H$_6$Li$_8$Pd$_5$ (I4/mmm, no. 139) / DFT (r2SCAN) / magnetic moment 0.00 Bohr magnetons per atom
Cu2CdI4 (I-42m), (100) surface / optB86b-vdW / surface energy 0.26 J/m²
GaLa$_2$Rh$_2$ (Cmce, no. 64) / DFT (r2SCAN) / ΔH$_f$ -0.83 eV atom⁻¹
(001) Ba$_4$Li$_3$P$_2$Si surface (Pm, no. 6) / RPBE (remark: on the second side of (001), nearest to Li and Si) / dissociation barrier of adsorbed N$_2$ (RPBE) 1.12 eV / DFT-RPBE N$_2$ dissociation barrier starting from the gas-phase molecule 0.85 eV / RPBE energy of N$_2$ fragments coadsorbed on neighboring sites -0.29 eV / RPBE transition-state energy for N$_2$ dissociation 0.85 eV